Computed values

Q: What does PBEsol ΔSCF on r2SCAN+rVV10 geometries give for a surface Y atom (bonded to 5 O, and to O of the adsorbate; 1.5 Å below the adsorbate-free surface's top heavy atom; one of 2 alike) beside reacted hexafluoroacetylacetone (enol) (split into C5HF6O2 (on Y) and H (on O)) on hydroxylated bixbyite Y2O3(111), with 3.1 bridging OH per nm² (coverage 0.52 per nm²) (remark: its lab check passed, but had no case like this; its calibration, in a metal, may not carry over; other products may be lower; less sure for a transition metal in a compound)?
A: The core-level Y 3d5/2 binding energy (from the vacuum level of the adsorbate-free surface, calibrated to one measured line) is 160.15 eV.